[PBE] LaNdH6 [R-3m], -2% uniaxial strain along [11-20]: volume = 10.1 Å³ per atom
[PBE] Ba₂Sn [Pnma, no. 62], uniaxial strain ε = +1.5% along [001]: energy relative to the unstrained cell = 0.920 meV/atom, uniaxial stress, positive in tension = 0.459 GPa